crystal & space group & case & experiment & theory & WF [eV] \\
\hline
BaPd$_2$SbBi (010) & Pmm2 & 12.2 Å thin film & - & PBEsol & 3.5 \\
AlSb & R$\bar{3}$m & 2D slab, 3L & AlSb (zincblende, F-43m): work function 4.86 eV & LDA & 4.4 \\
tetragonal WSi2 & I4/mmm & (101) surface, 9.0 Å film & WSi2 (I4/mmm): work function 4.62 eV & AM05 & 4.9 \\
pyrite-type NiS2 & Pa-3 & (001) surface, 8.3 Å film & - & PBE & 4.9 \\